Task: estimate the HSE06@PBE result for a sheet of WSeS.
Answer: calculated bandgap 2.34 eV

Task: estimate the DFT-LDA result for a Bi_Te center in MoSeTe [P-6m2, #187] (1/8 substitution) (remark: doubtful: the moment doesn't fit the electron count, so bands are partly filled on this k-mesh).
Answer: total spin moment per cell 0.742 Bohr magnetons and largest atomic spin magnetic moment 0.125 Bohr magnetons

Task: estimate the DFT (PBE) result for the (001) facet of RuTe2 (ruthenium ditelluride) [Pa-3, #205] (slab thickness = 12.9 Å).
Answer: specific surface energy 0.81 J m⁻²

Task: estimate the PW91 result for the (001) surface of orthorhombic PtSi [Pnma] (9.0 Å film).
Answer: specific surface energy 1.54 J m⁻²